revTPSS predicts that ScBiSb₂Se₃Te₃ (Pm, No. 6) (remark: doubtful: it includes the strain energy of another functional's geometry) has a mixing enthalpy with respect to Pm Bi₂Sb₂Se₃Te₃ and Pm Sc₂Sb₂Se₃Te₃ of 1.816 meV per atom.